First-principles data

compound	case	method	remark	result
HBr + bare siloxane-terminated α-quartz SiO₂(0001) system	molecular adsorption, coverage 0.70 nm⁻²	r²SCAN+rVV10	not checked against measurements	adsorbate binding energy E_b (more negative = stronger binding) -0.21 eV
bare Mo(110) surface	Si atom (bonded to 4 Mo of the surface) of reacted SiH2I2 (split into Si (on Mo), 2 × H (on Mo) and 2 × I (on Mo)), adsorbed at a surface density of 0.89 × 10¹⁴ per cm²	r²SCAN on r²SCAN+rVV10 geometries	other products may be lower	initial-state Bader charge of Si (no core hole) -0.30 e; Bader atomic charge q(Si) in the core-hole final state, hole charge counted -0.78 e; adsorbate Bader electron gain in the core-hole state (overstates charge transfer) 1.47